{"formula": "Si: the Si(001) surface with 1 B, 1 P and 3 H added, and 1 Si removed, structure 4639b2", "xc": "r²SCAN", "energy relative to the initial configuration [eV]": -0.24}